Computed values

Compound & Symmetry & Case & Theory & Remark & Result \\
\hline
1T-PtSe$_2$ & P-3m1 & Se-site P (PSe), sublattice concentration 1/18 & LDA & doubtful & N(E) within ~0.4 eV of E$_F$ 0.264 states/eV per atom \\
AgCuSn & I4/mmm & Cu-site Au (AuCu), doped with 25% gold & PBE & - & N(E) within ~0.4 eV of E$_F$ 0.349 states/eV per atom \\
cubic ReO$_3$ & Pm-3m & Re-site vanadium, sublattice concentration 1/8 & PBEsol & doubtful: the k-mesh, or the interpolation on it, may be too coarse & N(E) within ~0.4 eV of E$_F$ 0.206 states/eV per atom \\
TaTi3Si4 & Pmmm & neutral H interstitial, 32-atom cell & r²SCAN & - & N(E) within ~0.4 eV of E$_F$ 0.506 states/eV per atom \\
CuS & P42/mmc & Ag substituting for Cu, 1 in 16 & r2SCAN+rVV10 & - & N(E) within ~0.4 eV of E$_F$ 0.383 states/eV per atom \\
fcc La & - & - & PW91 & - & N(E) within ~0.4 eV of E$_F$ 1.618 states/eV per atom \\
TaNbN$_2$ & Cm & neutral Ta-on-Nb antisite (TaNb) (site 2 of 2), 24-atom supercell & PBE & - & N(E) within ~0.4 eV of E$_F$ 0.084 states/eV per atom \\
NbWMo2Se8 & P3m1 & Al substituting for Mo (site 2 of 2), 25% Al & PBE+D3(BJ) & - & N(E) within ~0.4 eV of E$_F$ 0.284 states/eV per atom \\
LaNi$_2$P$_2$ & I4/mmm & neutral vacant Ni site (VNi), 25-atom supercell & PBEsol & - & N(E) within ~0.4 eV of E$_F$ 0.458 states/eV per atom \\
PdPtGeSi & Pm & - & PBE & - & N(E) within ~0.4 eV of E$_F$ 0.261 states/eV per atom \\
SnGe & Fmmm & neutral vacant Sn site (VSn), (001)-oriented, in-plane biaxial strain of +3%, supercell size 36 atoms & PBE & - & N(E) within ~0.4 eV of E$_F$ 0.485 states/eV per atom \\
AuSn2 & Fm-3m & neutral Sn interstitial, 24-atom cell & PBEsol & - & N(E) within ~0.4 eV of E$_F$ 0.467 states/eV per atom \\
rhombohedral Sb & R-3m & - & PBEsol & doubtful & N(E) within ~0.4 eV of E$_F$ 0.172 states/eV per atom \\
PbGe & P3m1 & - & PBEsol & - & N(E) within ~0.4 eV of E$_F$ 0.426 states/eV per atom \\
Nb$_3$Te$_4$ & P6$_3$/m & neutral vacant Te site (VTe) (6-fold site), 28-atom supercell & PBEsol & - & N(E) within ~0.4 eV of E$_F$ 0.414 states/eV per atom \\
CoNiSi$_4$ & P4/mmm & Ni-site Ag (AgNi), sublattice concentration 1/4 & PBE & - & N(E) within ~0.4 eV of E$_F$ 0.210 states/eV per atom \\
Zr$_3$NbN$_4$ & Cmmm & - & r²SCAN & - & N(E) within ~0.4 eV of E$_F$ 0.352 states/eV per atom \\
HfZrC$_2$ & Pmmn & neutral vacant C site (VC) (next to 2 Hf and 4 Zr), 32-atom supercell & LDA & - & N(E) within ~0.4 eV of E$_F$ 0.209 states/eV per atom \\
RuNi & R-3m & Pt substituting for Ni, under -0.8% of biaxial strain in the (0001) plane ({111} on the underlying cubic axes), 25% Pt & PBEsol & - & N(E) within ~0.4 eV of E$_F$ 1.341 states/eV per atom \\
TiVS2Se2 & P3m1 & Cl substituting for S (next to 3 Ti), 12.5% Cl & PBEsol & - & N(E) within ~0.4 eV of E$_F$ 0.520 states/eV per atom; spin polarisation near the Fermi level -5.60 %; total spin magnetic moment of the cell 2.761 Bohr magnetons; highest spin magnetic moment among all atomic sites 0.773 Bohr magnetons \\
Hf6CN5 & P-3m1 & O substituting for N (site 1 of 3), 1 in 15 & PBE & - & N(E) within ~0.4 eV of E$_F$ 0.269 states/eV per atom \\
Si4Ge3C & P-43m & Al substituting for Si, 25% Al & PBE & - & N(E) within ~0.4 eV of E$_F$ 0.270 states/eV per atom \\
GeSi$_7$ & R3 & Ge-site Sb (SbGe), sublattice concentration 1/4 & GFN1-xTB (tight binding) & - & N(E) within ~0.4 eV of E$_F$ 0.237 states/eV per atom \\
HfTa2Nb3N6 & Pm & - & PBEsol & - & N(E) within ~0.4 eV of E$_F$ 0.271 states/eV per atom \\